DFT results

Crystal; Symmetry; Case; Functional; Remark; Result
Al3Ni2; No. 164; S_{i}, most stable site, S takes a site of Ni and pushes that atom out, S next to 7 Al, host Ni displaced off the lattice sites; r2SCAN; rough, from a coarse k-mesh; trace of the relaxation volume tensor 11.6 Å^3
TiAl3; I4/mmm; Ar migration by the interstitial mechanism, at rest Ar takes a site of Al and pushes that atom out, at the highest saddle for diffusion within the (001) plane, Ar next to 4 Al and 2 Ti, host Al displaced off the lattice sites; r2SCAN; rough, from a coarse k-mesh; trace of the relaxation volume tensor 31.2 Å^3
monoclinic hafnium oxide; -; nearest-neighbor Cu_{i}–La_{Hf} pair, in its lowest form at each charge; DD-r2SCAN; not checked against measurements; "relaxation volume in charge state +2 with the Fermi level at the valence band maximum 22.0 Å^3; defect relaxation volume in charge state +2 at E_F = E_CBM 24.5 Å^3; biaxial strain coefficient of the formation energy ((001) plane, tensile strain positive) in charge state +2, Fermi energy at the valence-band maximum -397 meV/%; strain sensitivity of the charged-state formation energy at the VBM, q = +2, uniaxial tensile stress along [100], signed per unit tensile strain -150 meV/%"
ordered Hf0.5Zr0.5O2; No. 7; nearest-neighbor V_{Zr}–Ta_{Hf} pair, an ordered alloy, in its lowest form at each charge; r2SCAN; not checked against measurements; "relaxation volume in charge state -3 with the Fermi level at the valence band maximum 5.9 Å^3; defect relaxation volume in charge state -3 at E_F = E_CBM -0.4 Å^3; biaxial strain coefficient of the formation energy ((001) plane, tensile strain positive) in charge state -3, Fermi energy at the valence-band maximum -41 meV/%; strain sensitivity of the charged-state formation energy at the VBM, q = -3, uniaxial tensile stress along [100], signed per unit tensile strain 53 meV/%"
quartz (silica); No. 154; nearest-neighbor Zr_{Si}–Sn_{Si} pair, in its lowest form at each charge; r2SCAN; "the pair may not be bound; not checked against measurements"; "Ω_rel at q = 0 34.7 Å^3; dE_f/dε for biaxial strain in the (001) plane, tension positive, q = 0 -149 meV/%; strain sensitivity of the defect formation energy under [100] uniaxial tensile stress, signed minimum over orientations (q = 0) -96 meV/%; dE_f/dε for uniaxial stress ∥ [100] (ε > 0 in tension, q = 0, max. over orientations) -23 meV/%"
gallium nitride (GaN); -; nearest-neighbor Si_{Ga}–Mn_{Ga} pair, in its lowest form at each charge; r2SCAN; not checked against measurements; "Ω_rel at q = 0 -1.6 Å^3; dE_f/dε for biaxial strain in the (001) plane, tension positive, q = 0 41 meV/%; slope of defect formation energy vs. axial tensile strain, uniaxial stress in the [100] direction, q = 0 14 meV/%"
corundum (alumina); -; nearest-neighbor La_{Al}–F_{O} pair, in its lowest form at each charge; HSE06; not checked against measurements; "relaxation volume in charge state -1 with the Fermi level at the valence band maximum 21.9 Å^3; defect relaxation volume in charge state -1 at E_F = E_CBM 13.7 Å^3; biaxial strain coefficient of the formation energy ((001) plane, tensile strain positive) in charge state -1, Fermi energy at the valence-band maximum -843 meV/%; strain derivative of the defect formation energy for uniaxial stress along [100] (tensile strain positive), charge state -1, E_F at the VBM, minimum over defect orientations -308 meV/%; upper limit over orientations of the formation energy vs. tensile strain slope, uniaxial stress along [100], charge -1, Fermi energy at the valence band edge -284 meV/%"
monoclinic ZrO2; P21/c; Mg on Zr's site next to N on O's site, in its lowest form at each charge; DD-r2SCAN; not checked against measurements; "relaxation volume in charge state +1 with the Fermi level at the valence band maximum 2.5 Å^3; defect relaxation volume in charge state +1 at E_F = E_CBM 2.8 Å^3; biaxial strain coefficient of the formation energy ((001) plane, tensile strain positive) in charge state +1, Fermi energy at the valence-band maximum -105 meV/%; strain sensitivity of the charged-state formation energy at the VBM, q = +1, uniaxial tensile stress along [100], signed per unit tensile strain -74 meV/%"
zinc telluride (ZnTe); -; nearest-neighbor Al_{Zn}–Al_{Zn} pair, in its lowest form at each charge; DD-r2SCAN; "the pair may not be bound; not checked against measurements"; "relaxation volume in charge state +2 with the Fermi level at the valence band maximum 15.3 Å^3; defect relaxation volume in charge state +2 at E_F = E_CBM 49.0 Å^3; minimum dE_f/dε over defect orientations for biaxial tensile strain in the (001) plane, q = +2, E_F at the VBM -45 meV/%; (dE_f/dε_∥)_max over orientations, (001) biaxial strain, tension positive, q = +2, E_F = E_VBM -43 meV/%; strain derivative of the defect formation energy for uniaxial stress along [110] (tensile strain positive), charge state +2, E_F at the VBM, minimum over defect orientations -22 meV/%; upper limit over orientations of the formation energy vs. tensile strain slope, uniaxial stress along [110], charge +2, Fermi energy at the valence band edge -21 meV/%"
wurtzite BeO; P63mc; F on O's site next to Li on Be's site, in its lowest form at each charge; r2SCAN; not checked against measurements; "Ω_rel at q = 0 5.0 Å^3; dE_f/dε for biaxial strain in the (001) plane, tension positive, q = 0 -123 meV/%; strain sensitivity of the defect formation energy under [100] uniaxial tensile stress, signed minimum over orientations (q = 0) -52 meV/%; dE_f/dε for uniaxial stress ∥ [100] (ε > 0 in tension, q = 0, max. over orientations) -43 meV/%"
β-gallium oxide; -; nearest-neighbor S_{O}–Fe_{Ga} pair, in its lowest form at each charge; DD-r2SCAN; not checked against measurements; Ω_rel at q = 0 12.7 Å^3
carbon (C); No. 227; nearest-neighbor S_{C}–Mg_{C} pair, in its lowest form at each charge; r2SCAN; the spin is unsure; "relaxation volume in charge state +2 with the Fermi level at the valence band maximum 17.0 Å^3; defect relaxation volume in charge state +2 at E_F = E_CBM 18.7 Å^3; minimum dE_f/dε over defect orientations for biaxial tensile strain in the (001) plane, q = +2, E_F at the VBM -877 meV/%; (dE_f/dε_∥)_max over orientations, (001) biaxial strain, tension positive, q = +2, E_F = E_VBM -845 meV/%; strain derivative of the defect formation energy for uniaxial stress along [110] (tensile strain positive), charge state +2, E_F at the VBM, minimum over defect orientations -518 meV/%; upper limit over orientations of the formation energy vs. tensile strain slope, uniaxial stress along [110], charge +2, Fermi energy at the valence band edge -320 meV/%"